According to vdW-DF-cx, the NaCl(001) surface (film thickness 5.6 Å) has an ionization energy of 6.56 eV. As measured, NaCl (Fm-3m) has an ionisation energy of 8.54 eV (photoelectric threshold). According to PET-OMat-S (machine-learned potential), the (11-20) surface of NiFe (R-3m) (4.9 Å film) has a surface energy of 2.33 J/m2. According to HSE06, the MgGeP2(010) surface (Pna2_1, #33) (film thickness 8.2 Å) has a calculated smallest direct gap of 2.339 eV. Measurements on bulk MgGeP2 (sphalerite, F-43m) find a band gap of 2.0 eV. At the PBE+D3(BJ) level, a 2D sheet of Sb3GaSe4Te2 (Cm, #8) (number of layers: 1) shows a calculated smallest direct gap of 0.750 eV. According to PBEsol, a thin film exposing the (100) face of HfTiGeSi3 (thickness t ≈ 9 Å (ordered-cell indices)) has a work function of 4.11 eV. According to r2SCAN, a neutral Pb vacancy in BaPbO3 (Imma) (30-atom cell, from the pure elements) has a defect formation energy of 8.45 eV. At the PBE level, Si substituting for Ge (next to 4 Ge) in Sn3Ge5 (R3) (1 in 20) shows a substitution energy of 0.16 eV. At the PBEsol level, B on the C site in Si2CGe (R3m, #160) (substitution level 1/7) shows a density of states within about 0.4 eV of the Fermi level of 0.175 states/eV per atom. At the r2SCAN level, the SnO2(110) surface (I-42d, #122) (film thickness 6.2 Å) (remark: doubtful: it includes the strain energy of another functional's geometry) shows a surface energy of 0.47 J/m2. According to SevenNet-0 (machine-learned potential), Sc2AlInSi4O14 (C2, #5) has a volume of 11.4 Å³/atom. At the r2SCAN level, LiIn3 (Pm-3m) shows a density of states within about 0.4 eV of the Fermi level of 0.355 states/eV per atom. According to RPBE, the RbAu(110) surface (Pm-3m, #221) (film thickness 8.9 Å) has a calculated band gap of 1.03 eV.